Computed values

Crystal  Theory  Elongation of the donor bond [pm]
SiHCl2OH···N≡C(OCH3) complex  B3LYP-D3(BJ)  1.74